GeSiC2 [P3m1] (-1% biaxial strain in the (0001) plane) was studied in HSE06, where its calculated band gap equals 2.66 eV.

HfTiO4 [I-4m2] (biaxially strained by -2.4% in the (001) plane) was studied in revPBE, where its energy relative to the unstrained cell equals 12.61 meV/atom and its mean in-plane stress, positive in tension equals -6.164 GPa.

CuS [F-43m] was studied in r2SCAN, where its density equals 4.610 g/cm³, its mean distance to the nearest neighbour equals 2.236 Å, its lattice constant a equals 5.165 Å and its mean distance from the S site to its 4 nearest neighbours equals 2.236 Å. When CuS (hexagonal, P63/mmc) is measured, the density is 4.6 g/cm³ (298 K). When CuS (zincblende, F-43m) is measured, a = 5.387 Å (film, electron diffraction).

Within LDA, MnFePtNi [Pmmm] (biaxially strained by +2.4% in the (001) plane) is found to have a net moment of 0.00 μB/atom.

Within r2SCAN, Co4NiSi10 [R-3m] is found to have a density of states within about 0.4 eV of the Fermi level of 0.262 states/eV per atom.

Within PBE+D3(BJ), AuBr [P42/ncm] (-1.5% uniaxial strain along [100]) is found to have an energy relative to the unstrained cell of 0.288 meV/atom and a uniaxial stress, positive in tension of -0.254 GPa.

NaMnF3 [Pm-3m] was studied in LDA+U (remark: doubtful), where its hole mass (harmonic mean over directions) equals 3.024 m_e.

NbMo2ReS8 [P3m1] was studied in LDA (remark: doubtful), where its largest spin moment on one atom equals 0.001 μB.

Within PBE+D3(BJ), 2H-WSe2 [P63/mmc] (biaxially strained by +1% in the (0001) plane) is found to have a static permittivity of 13.3. Measurements on unstrained WSe2 (P63/mmc) find a static permittivity of 16 (in the basal plane).

Within PBE+D3(BJ), TaMoS2Se2 [P3m1] (P = 6 GPa) is found to have a density of states at the Fermi level of 0.523 states/eV per atom.

GeSi3 [Cm] (uniaxial [100] strain of +1.5%) was studied in GFN1-xTB (tight binding), where its hole mass (harmonic mean over directions) equals 0.257 m_e, its energy relative to the unstrained cell equals 1.792 meV/atom and its uniaxial stress, positive in tension equals 1.696 GPa.

Within GLLB-SC, NaInSe2 [R-3m] (+2.4% uniaxial strain along [1-100], other dimensions held) is found to have a calculated smallest direct gap of 2.469 eV.